SnCa₂GeTe₄ in P2/m by SevenNet-l3i5 (machine-learned potential) (remark: without LO-TO splitting) → maximum zone-center phonon frequency (no LO-TO splitting) 160 cm-1